First-principles data

LAK ΔSCF on r2SCAN geometries gives an In atom (with a share of the trapped electrons; neighbours O at 2.10, 2.24 and 2.30 Å; nearest metal In at 2.99 Å; 3.11 Å from the defect) at interstitial H (charge -1; as a hydroxyl; nearest metals Zn at 2.4 Å, Ga at 2.4 Å, Zn at 2.7 Å, In at 3.1 Å and In at 3.3 Å) in am-InGaZnO4 (remark: not checked against measurements; a learned potential made the glass; metals trap two of the electrons, and in HSE06 such forms are almost never as stable as charge +1; includes a lasting rearrangement of the glass; without the cell's charged background, about 0.2 eV higher per unit of positive charge) an In 3d core-level shift (CLS) from the mean In binding energy in the pristine film of 0.40 eV.
HSE06 ΔSCF on r2SCAN geometries predicts that an In atom (with a share of the trapped electrons; neighbours O at 2.12, 2.14, 2.15, 2.21 and 2.25 Å; nearest metal Zn at 3.18 Å; 2.26 Å from the defect) at an O vacancy (charge 0; the missing O was bonded to 4 In; nearest metals In at 1.7 Å, In at 2.3 Å, In at 2.6 Å, In at 2.7 Å and Ga at 3.4 Å) in amorphous In-Ga-Zn oxide (In:Ga:Zn = 10:1:1) (remark: not checked against measurements; a learned potential made the glass; it may ionize in a larger cell) has an In 3d core-level shift (CLS) from the mean In binding energy in the pristine film of -0.46 eV.
LAK ΔSCF on r2SCAN geometries gives an In atom (with a share of the trapped electrons; neighbours O at 2.14, 2.27, 2.31 and 2.50 Å; nearest metal In at 2.93 Å; 2.01 Å from the defect) at an O vacancy (charge 0; the missing O was bonded to 2 In and 1 Ga; nearest metals In at 2.0 Å, In at 2.4 Å, Ga at 2.6 Å, Zn at 3.1 Å and In at 3.8 Å) in amorphous In-Ga-Zn-O (In:Ga:Zn = 1:1:2) (remark: not checked against measurements; a learned potential made the glass) an In 3d core-level shift (CLS) from the mean In binding energy in the pristine film of -0.39 eV.
HSE06 ΔSCF on r2SCAN geometries predicts that an In atom (neighbours O at 2.09, 2.13, 2.20, 2.30 and 2.48 Å; H at 1.84 Å; nearest metal In at 3.18 Å; 1.84 Å from the defect) at an O vacancy holding one H (charge +1; as H on metal; the missing O was bonded to 4 In; nearest metals In at 2.1 Å, In at 2.2 Å, In at 2.6 Å, In at 3.0 Å and In at 3.5 Å) in amorphous In-Zn oxide (In:Zn = 2:1) (remark: not checked against measurements; a learned potential made the glass; without the cell's charged background, about 0.2 eV higher per unit of positive charge) has an In 3d core-level shift (CLS) from the mean In binding energy in the pristine film of 0.03 eV.
r2SCAN ΔSCF predicts that an In atom (with a share of the trapped electrons; neighbours O at 2.10, 2.21, 2.26 and 2.60 Å; nearest metal In at 2.86 Å; 4.55 Å from the defect) at interstitial H (charge -1; as a hydroxyl; nearest metals Zn at 2.4 Å, Zn at 2.5 Å, In at 2.6 Å, In at 2.6 Å and In at 3.1 Å) in amorphous In-Ga-Zn-O (In:Ga:Zn = 5:1:6) (remark: not checked against measurements; a learned potential made the glass; it may ionize in a larger cell; metals trap two of the electrons, and in HSE06 such forms are almost never as stable as charge +1; includes a lasting rearrangement of the glass; without the cell's charged background, about 0.2 eV higher per unit of positive charge) has an In 3d core-level shift (CLS) from the mean In binding energy in the pristine film of -0.19 eV.
HSE06 ΔSCF on r2SCAN geometries gives an In atom (with a share of the trapped electrons; neighbours O at 2.15, 2.18, 2.21, 2.22 and 2.25 Å; nearest metal In at 2.89 Å; 2.55 Å from the defect) at interstitial H (charge -1; as a hydroxyl; nearest metals Zn at 2.3 Å, Zn at 2.5 Å, In at 2.5 Å, In at 2.8 Å and Ga at 3.0 Å) in amorphous In-Ga-Zn-O (In:Ga:Zn = 3:1:1) (remark: not checked against measurements; a learned potential made the glass; metals trap two of the electrons, and in HSE06 such forms are almost never as stable as charge +1; includes a lasting rearrangement of the glass; without the cell's charged background, about 0.2 eV higher per unit of positive charge) an In 3d core-level shift (CLS) from the mean In binding energy in the pristine film of -0.08 eV.
r2SCAN ΔSCF gives an In atom (with a share of the trapped electrons; neighbours O at 2.15, 2.16, 2.16, 2.27 and 2.52 Å; nearest metal In at 3.09 Å; 1.73 Å from the defect) at an O vacancy (charge 0; the missing O was bonded to 3 In and 1 Zn; nearest metals In at 1.7 Å, In at 2.1 Å, Zn at 2.4 Å, In at 2.7 Å and Zn at 3.1 Å) in amorphous In-Ga-Zn oxide (In:Ga:Zn = 4:2:3) (remark: not checked against measurements; a learned potential made the glass; it may ionize in a larger cell) an In 3d core-level shift (CLS) from the mean In binding energy in the pristine film of -0.64 eV.
HSE06 ΔSCF predicts that an In atom (bonded to 5 O at 2.05 to 2.20 Å; 3.5 Å from the defect's centre; 6.6 Å into the amorphous In3GaZn2O8 from the interface) at an O vacancy with added 2 H (charge +4; 5.7 Å into the amorphous In3GaZn2O8 from the interface) in a stack of amorphous Al2O3/amorphous In3GaZn2O8 heterostructure (remark: atoms' shifts narrowly missed their lab check; one small model of the interface; includes a wider rearrangement of the stack; the passivant doesn't stay bonded at the defect; the defect has rebonded away from its first site) has an In 3d core-level shift (CLS) referenced to the same atom in the defect-free cell of 1.67 eV.
r2SCAN ΔSCF predicts that an In atom (neighbours O at 2.05, 2.11, 2.20, 2.22, 2.31 and 2.31 Å; nearest metal Ga at 2.94 Å) in amorphous In-Ga-Zn-O (In:Ga:Zn = 2:2:1) (defect-free, quenched sample 2) (remark: not checked against measurements; a learned potential made the glass) has an In 3d core-level shift (CLS) from the mean In binding energy in the pristine film of -0.40 eV.
LAK ΔSCF on r2SCAN geometries predicts that an In atom (neighbours O at 2.03, 2.17, 2.26 and 2.32 Å; H at 1.76 Å; nearest metal Zn at 3.38 Å; 1.76 Å from the defect) at an O vacancy holding one H (charge -1; as H on metal; the missing O was bonded to 2 In, 1 Ga and 1 Zn; nearest metals In at 2.0 Å, Zn at 2.0 Å, Ga at 2.5 Å, In at 2.6 Å and Zn at 3.1 Å) in amorphous In-Ga-Zn-O (In:Ga:Zn = 1:3:6) (remark: not checked against measurements; a learned potential made the glass; the structure isn't a minimum in HSE06; metals trap two of the electrons, and in HSE06 such forms are almost never as stable as charge +1; includes a lasting rearrangement of the glass; without the cell's charged background, about 0.2 eV higher per unit of positive charge) has an In 3d core-level shift (CLS) from the mean In binding energy in the pristine film of 0.10 eV.
r2SCAN ΔSCF predicts that an In atom (with a share of the trapped electrons; neighbours O at 2.12, 2.25, 2.26 and 2.30 Å; nearest metal Zn at 2.90 Å; 2.6 Å from the defect) at interstitial H (charge -1; as a hydroxyl; nearest metals In at 2.6 Å, Zn at 2.6 Å, In at 2.6 Å, In at 2.6 Å and Zn at 2.7 Å) in amorphous In-Ga-Zn-O (In:Ga:Zn = 2:1:1) (remark: not checked against measurements; a learned potential made the glass; it may ionize in a larger cell; metals trap two of the electrons, and in HSE06 such forms are almost never as stable as charge +1; without the cell's charged background, about 0.2 eV higher per unit of positive charge) has an In 3d core-level shift (CLS) from the mean In binding energy in the pristine film of -0.73 eV.
r2SCAN ΔSCF gives an In atom (with a share of the trapped electrons; neighbours O at 2.13, 2.16, 2.18 and 2.23 Å; nearest metal Zn at 3.03 Å; 1.96 Å from the defect) at an O vacancy (charge 0; the missing O was bonded to 3 In and 1 Zn; nearest metals Zn at 1.9 Å, In at 2.0 Å, In at 2.1 Å, In at 2.3 Å and In at 3.7 Å) in amorphous In-Ga-Zn-O (In:Ga:Zn = 4:1:1) (remark: not checked against measurements; a learned potential made the glass; it may ionize in a larger cell) an In 3d core-level shift (CLS) from the mean In binding energy in the pristine film of -0.48 eV.
HSE06 ΔSCF on r2SCAN geometries predicts that an In atom (with a share of the trapped electrons; neighbours O at 2.18, 2.19, 2.20 and 2.23 Å; nearest metal In at 2.86 Å; 1.82 Å from the defect) at an O vacancy (charge 0; the missing O was bonded to 3 In; nearest metals In at 1.8 Å, In at 1.8 Å, In at 2.5 Å, In at 3.4 Å and In at 3.7 Å) in am-In2O3 (remark: not checked against measurements; a learned potential made the glass) has an In 3d core-level shift (CLS) from the mean In binding energy in the pristine film of 0.18 eV.
r2SCAN ΔSCF predicts that an In atom (with a share of the trapped electrons; neighbours O at 2.05, 2.18, 2.23 and 2.25 Å; nearest metal In at 2.88 Å; 5.35 Å from the defect) at interstitial H (charge -1; as a hydroxyl; nearest metals Zn at 2.3 Å, Zn at 2.5 Å, In at 2.8 Å, In at 2.8 Å and Zn at 2.9 Å) in amorphous In-Ga-Zn-O (In:Ga:Zn = 3:1:2) (remark: not checked against measurements; a learned potential made the glass; it may ionize in a larger cell; metals trap two of the electrons, and in HSE06 such forms are almost never as stable as charge +1; without the cell's charged background, about 0.2 eV higher per unit of positive charge) has an In 3d core-level shift (CLS) from the mean In binding energy in the pristine film of -0.74 eV.
HSE06 ΔSCF on r2SCAN geometries gives an In atom (with a share of the trapped electrons; neighbours O at 2.08, 2.15, 2.24, 2.41 and 2.48 Å; nearest metal Ga at 2.58 Å; 1.77 Å from the defect) at an O vacancy holding one H (charge -1; as H on metal; the missing O was bonded to 1 In and 3 Zn; nearest metals Ga at 1.5 Å, In at 1.8 Å, Zn at 2.5 Å, Zn at 2.6 Å and Zn at 3.3 Å) in amorphous In-Ga-Zn-O (In:Ga:Zn = 1:1:4) (remark: not checked against measurements; a learned potential made the glass; metals trap two of the electrons, and in HSE06 such forms are almost never as stable as charge +1; without the cell's charged background, about 0.2 eV higher per unit of positive charge) an In 3d core-level shift (CLS) from the mean In binding energy in the pristine film of -0.63 eV.
HSE06 ΔSCF on r2SCAN geometries gives an In atom (with a share of the trapped electrons; neighbours O at 2.16, 2.16, 2.16 and 2.25 Å; nearest metal Zn at 2.87 Å; 1.77 Å from the defect) at an O vacancy (charge 0; the missing O was bonded to 2 In and 2 Zn; nearest metals Zn at 1.7 Å, In at 1.8 Å, In at 2.1 Å, Zn at 2.9 Å and Zn at 3.5 Å) in amorphous In-Zn mixed oxide with a molar In-to-Zn ratio of 1:2 (remark: not checked against measurements; a learned potential made the glass; it may ionize in a larger cell) an In 3d core-level shift (CLS) from the mean In binding energy in the pristine film of -0.64 eV.